Simulation summary

PBEsol run on α-cristobalite SiO2(101) surface with 4.9 single silanol groups per nm², band of the O-H stretch of weakly hydrogen-bonded OH bonded to Si (the lower in wavenumber of 2 such; 4 modes per cell) at the reacting site before the step O-H* + HfCp2Cl2 → O-Hf(C5H5)2Cl* + HCl, cell area 1.6 nm² (remark: not checked against measurements) finished: per-cell infrared absorption intensity for light polarized normal to the surface = 57 km/mol